{"compound": "InAl2P3", "space_group": "Imm2, No. 44", "system": "Al_In^{0}, 30-atom cell, chemical potentials of the pure elements", "method": "PBE+D3", "remark": "doubtful: it includes the strain energy of another functional's geometry", "E_f [eV]": -0.7}